DFT results

| Crystal | Space group | Method | Formation energy [eV/atom] |
|---|---|---|---|
| SnAg | P2_1/m | DFT-PBEsol | 0.0 |
| MoSnS4 | Cm | SCAN+rVV10 | -0.4 |